Computed values

| Compound | System | Theory | Remark | Shortest bond length O-W (to the surface) [Å] | Longest bond length O-W (to the surface) [Å] | Height above the adsorbate-free surface's top heavy atom [Å] |
|---|---|---|---|---|---|---|
| adsorbate-free W(110) | O atom (bonded to 3 W of the surface) of reacted SOCl2 (split into S (on W), O (on W) and 2 × Cl (on W)), 0.88 nm⁻² coverage | r²SCAN+rVV10 | other products may be lower | 2.02 | 2.07 | 1.2 |